Simulation summary

CrFe7 in I4/mmm / DFT (r2SCAN) / spectral position of the reflectivity minimum: 390 nm / reflectance at the dip minimum: 54 %
CaGe2IrRh in I-4m2 / DFT (r2SCAN) / spectral position of the reflectivity minimum: 440 nm / reflectance at the dip minimum: 38 %
AuNbNiZn in P4mm / DFT (r2SCAN) / spectral position of the reflectivity minimum: 460 nm / reflectance at the dip minimum: 42 %
elemental manganese (Mn) in Im-3m / DFT (r2SCAN) / spectral position of the reflectivity minimum: 400 nm / reflectance at the dip minimum: 29 %
Ca3Zn4Zr in P4/mmm / DFT (r2SCAN) / spectral position of the reflectivity minimum: 520 nm / reflectance at the dip minimum: 46 %
AgAuBaGa2 in Imm2 / DFT (r2SCAN) / spectral position of the reflectivity minimum: 500 nm / reflectance at the dip minimum: 56 %
Pt2B in Fm-3m / DFT (r2SCAN) / spectral position of the reflectivity minimum: 630 nm / reflectance at the dip minimum: 54 %
Ti8C4Bi in C2/m / DFT (r2SCAN) / spectral position of the reflectivity minimum: 520 nm / reflectance at the dip minimum: 41 %